First-principles data

With DFT-PBEsol, we obtain for Gd3TiO [P-4m2, #115] (remark: doubtful) a net magnetization of 0.00 μB per atom.